DFT results

## orthorhombic GdTiO₃ (space group Pnma, #62)
r²SCAN+DMFT on the frontier bands at 600 K results
instantaneous local moment along one axis by DMFT on the frontier bands: 1 μB

## rutile vanadium dioxide (space group P4₂/mnm, #136), bands: r2scan, kelvin: 600
r²SCAN+DMFT on the frontier bands at 600 K results
instantaneous local moment along one axis by DMFT on the frontier bands: 1.02 μB

## rhombohedral copper(III) fluoride (space group R-3c, #167), bands: r2scan, kelvin: 600
r²SCAN+DMFT on the frontier bands at 600 K results
instantaneous local moment along one axis by DMFT on the frontier bands: 1.98 μB

## cubic SrVO3 (space group Pm-3m)
r²SCAN+DMFT on the frontier bands at 600 K results
instantaneous local moment along one axis by DMFT on the frontier bands: 1.01 μB

## monoclinic TiVO₄ (space group P2₁, #4), bands: r2scan, kelvin: 600
r²SCAN+DMFT on the frontier bands at 600 K results
instantaneous local moment along one axis by DMFT on the frontier bands: 1 μB

## orthorhombic LiNb₂O₅ (space group Cmcm, #63)
r²SCAN+DMFT on the frontier bands at 600 K results
instantaneous local moment along one axis by DMFT on the frontier bands: 0.70 μB

## CaNbSe3 (space group R-3), bands: r2scan, kelvin: 600
r²SCAN+DMFT on the frontier bands at 600 K results
instantaneous local moment along one axis by DMFT on the frontier bands: 1.02 μB

## monoclinic Sr₃Mo₂O₇ (space group C2/c, #15), bands: r2scan, kelvin: 600
r²SCAN+DMFT on the frontier bands at 600 K results
instantaneous local moment along one axis by DMFT on the frontier bands: 1.67 μB

## rhombohedral LiMoO₃ (space group R3c, #161), bands: r2scan, kelvin: 600
r²SCAN+DMFT on the frontier bands at 600 K results
instantaneous local moment along one axis by DMFT on the frontier bands: 0.99 μB

## Sr3Er2Ru12O36 (space group P-3m1), bands: r2scan, kelvin: 600
r²SCAN+DMFT on the frontier bands at 600 K results
remark: 4f moments left out
instantaneous local moment along one axis by DMFT on the frontier bands: 2.93 μB

## cubic KTcO₃ (space group Pm-3m, #221), bands: r2scan, kelvin: 600
r²SCAN+DMFT on the frontier bands at 600 K results
instantaneous local moment along one axis by DMFT on the frontier bands: 1.42 μB

## rhombohedral Na₄SrLa₃Ta₂V₆O₂₄ (space group R32, #155), bands: r2scan, kelvin: 600
r²SCAN+DMFT on the frontier bands at 600 K results
instantaneous local moment along one axis by DMFT on the frontier bands: 1.08 μB

## tetragonal Ba₃VO₅ (space group I4/mcm, #140)
r²SCAN+DMFT on the frontier bands at 600 K results
instantaneous local moment along one axis by DMFT on the frontier bands: 1 μB